DFT results

r²SCAN+rVV10 gives monoclinic C12H12N6O8 (P21/c) a distance to the next valence band of 0.00 eV.
r2SCAN gives monoclinic K5Y2Si4O13F (P21/m) a distance to the next valence band of 0.01 eV.
r²SCAN+rVV10 gives monoclinic C5H5Br5 (P21/c) a distance to the next valence band of 0.00 eV.
r2SCAN predicts that Y5O4(TeO3)2Br3 (C2/m) has a distance to the next valence band of 0.00 eV.
r2SCAN gives rhombohedral Ag4PbP10 (R3m) a distance to the next valence band of 0.23 eV.
r²SCAN+rVV10 gives C4H18CaCl2O8 (C2/c) a distance to the next valence band of 0.00 eV.
r2SCAN predicts that monoclinic KSrBP2O8 (Cc) has a distance to the next valence band of 0.00 eV.
r²SCAN+rVV10 predicts that monoclinic Cs2ThBr2Cl4 (C2/m) has a distance to the next valence band of 0.00 eV.
r2SCAN gives rhombohedral Na4In3GaO8 (R-3m) a distance to the next valence band of 0.00 eV.
r2SCAN predicts that K3Mg2AsO6 (C2/m) has a distance to the next valence band of 0.01 eV.
r2SCAN predicts that cubic MgSc2O4 (Fd-3m) has a distance to the next valence band of 0.00 eV.
r2SCAN gives monoclinic Na2OsO5 (Cc) a distance to the next valence band of 0.00 eV.
r²SCAN+rVV10 gives Ra3PbSe4 (Cmmm) a distance to the next valence band of 0.00 eV.
r²SCAN+rVV10 gives Na3NdAc2Te6 (C2/m) a distance to the next valence band of 0.01 eV.
r2SCAN gives monoclinic BaGa2Si2O8 (C2/c) a distance to the next valence band of 0.00 eV.
r2SCAN predicts that monoclinic Na2PmYS4 (P2/m) has a distance to the next valence band of 0.00 eV.
r²SCAN+rVV10 gives rhombohedral TlLaTeS (R-3m) a distance to the next valence band of 0.44 eV.
r²SCAN+rVV10 predicts that CsYS4 (P4/nbm) has a distance to the next valence band of 0.75 eV.
r²SCAN+rVV10 gives rhombohedral KNa2ScBr6 (R3) a distance to the next valence band of 0.00 eV.
r²SCAN+rVV10 predicts that monoclinic C15H13FN2O (C2) has a distance to the next valence band of 0.00 eV.
r²SCAN+rVV10 predicts that α-Mg3Sb2 has a distance to the next valence band of 0.32 eV.
r²SCAN+rVV10 gives C13H21NO2 (P-1) a distance to the next valence band of 0.03 eV.
r²SCAN+rVV10 gives GaI2 (R3c) a distance to the next valence band of 0.00 eV.
r²SCAN+rVV10 predicts that monoclinic C22H14Cl2F4N6O2Zn (C2) has a distance to the next valence band of 0.01 eV.
r2SCAN predicts that cubic TaNiGa (F-43m) has a distance to the next valence band of 0.00 eV.
r2SCAN predicts that PdAlPaO6 (P312) has a distance to the next valence band of 0.21 eV.
r2SCAN predicts that trigonal Ra3Co2H12 (P-3m1) has a distance to the next valence band of 0.00 eV.
r2SCAN gives KZn2(HPO4)(PO4) (P-1) a distance to the next valence band of 0.01 eV.
r2SCAN gives trigonal NaScF4 (P31) a distance to the next valence band of 0.00 eV.
r²SCAN+rVV10 predicts that SrCd2Br6·8H2O (P21212) has a distance to the next valence band of 0.00 eV.
r2SCAN gives tetragonal Cu3Ga3SiSe8 (P-4) a distance to the next valence band of 0.00 eV.
r²SCAN+rVV10 gives orthorhombic Y3BSe6 (Cmc21) a distance to the next valence band of 0.00 eV.